a-InGaZnO$_{4}$ obtained at a quenching rate of 3 K ps⁻¹, O atom (bonded to 1 In and 2 Ga; 3.66 Å from the defect) at interstitial H (charge -1; as H on metal; nearest metals Zn at 1.8 Å, Zn at 2.0 Å, Ga at 2.0 Å, Ga at 2.8 Å and Zn at 3.1 Å) | HSE06 on r2SCAN geometries (remark: such values missed their lab check; a learned potential made the glass; usually not the lowest form at this charge) | quadrupole coupling C_Q of ¹⁷O 5.81 MHz